Calculated properties

| Formula | Symmetry | System | Functional | Reaction energy for hydrolysis to SiH4 [eV per H₂O] |
|---|---|---|---|---|
| orthorhombic scandium nickel silicide ScNi4Si | Cmmm | anion: Si | r2SCAN | -1.65 |
| orthorhombic cerium rhodium gold silicide CeRhAuSi | Cmcm | anion: Si | r2SCAN | -1.61 |